Simulation summary

pseudomorphic Al0.25Ga0.75N/GaN(0001), interstitial H (charge +1; 0.2 Å into the Al0.25Ga0.75N from the interface at the Ga face (0001) of GaN; nearest its centre are H at 0.0 Å, N at 1.0 Å and Ga at 1.9 Å) in a stack / PBEsol on HSE06 geometries (remark: atoms' shifts narrowly missed their lab check; one small model of the interface; the alloy is an ordered stand-in) / defect-induced initial-state N 1s CLS of a single atom at 1.0 Å from the centre of the defect 0.71 eV / defect-induced initial-state Ga 2p CLS of a single atom at 1.9 Å from the centre of the defect 1.21 eV / mean initial-state Ga 2p core-level shift (CLS) in binding energy due to the defect for 3 atoms at 2.4 Å from its centre 0.36 eV / mean initial-state N 1s core-level shift (CLS) in binding energy due to the defect for 3 atoms at 2.7 Å from its centre 0.56 eV / mean initial-state N 1s core-level shift (CLS) in binding energy due to the defect for 6 atoms at 3.3 Å from its centre 0.32 eV / mean initial-state Ga 2p core-level shift (CLS) in binding energy due to the defect for 2 atoms at 3.4 Å from its centre 0.33 eV